First-principles data

ferroelectric orthorhombic (Pca2_1) HfO2(111) sandwiched between short-circuited Au(111) electrodes, film: 6 cation layers, single domain, electrodes: FCC Au strained to film, interfaces: abrupt, polarization reference: cubic fluorite by r2SCAN+rVV10 (remark: not checked against measurements) → lower principal epitaxial strain of the electrode on the film (tensile positive) -7.7 %, higher principal misfit strain in the electrode fitted to the film (+ tensile, − compressive) -5.2 %